Calculated properties

Al(CH2CHCH2)(N(CH3)2)* → Al(CH2CHCH2)* + N(CH3)2* on Al/Ni-terminated NiAl(110) by harmonic transition-state theory on rev-vdW-DF2 (remark: this method missed its lab check on barriers; the saddle has no imaginary mode on a rigid slab) => log10 of the forward rate coefficient in s⁻¹ at 200 °C 3.4, log10 of the forward rate coefficient in s⁻¹ at 300 °C 5.2, log10 of the forward rate coefficient in s⁻¹ at 400 °C 6.5, log10(k_rev/s⁻¹) at 300 °C, per site at unit coverages 11.5
decomposition of surface-bound CH3C(C)CH to surface-bound CH3C(C)C and hydrogen adatom on Ru(0001) by harmonic transition-state theory on optB88-vdW//rev-vdW-DF2 (remark: the same calculation in rev-vdW-DF2 missed its lab check on barriers) => log10 of the forward rate coefficient in s⁻¹ at 200 °C 6.8, log10 of the forward rate coefficient in s⁻¹ at 300 °C 7.9, log10 of the forward rate coefficient in s⁻¹ at 400 °C 8.7, log10(k_rev/s⁻¹) at 300 °C, per site at unit coverages 8.4
reaction Ni(CH3N(CH3)CH2C(CH3)O)(dmap)* → Ni(dmap)* + CH3N(CH3)CH2C(CH3)O* on Ni-terminated δ-Ni2Si(100) (axes b < a < c), dmap: 1-dimethylamino-2-propoxide by harmonic transition-state theory on rev-vdW-DF2 (remark: this method missed its lab check on barriers; the surface itself rearranges; the barrier may be too low, as DFT didn't follow the whole path; the barrier may be far too high, as the path may not begin at the reactant's lowest pose) => log10 of the forward rate coefficient in s⁻¹ at 200 °C 7.2, log10 of the forward rate coefficient in s⁻¹ at 300 °C 8.2, log10 of the forward rate coefficient in s⁻¹ at 400 °C 8.9, log10(k_rev/s⁻¹) at 300 °C, per site at unit coverages 2.5
Al(CH3)2* → Al(CH3)* + CH3* on Mo(321) by harmonic transition-state theory on RPBE//rev-vdW-DF2 => log10 of the forward rate coefficient in s⁻¹ at 200 °C 13.0, log10 of the forward rate coefficient in s⁻¹ at 300 °C 13.1, log10 of the forward rate coefficient in s⁻¹ at 400 °C 13.1, log10(k_rev/s⁻¹) at 300 °C, per site at unit coverages 8.8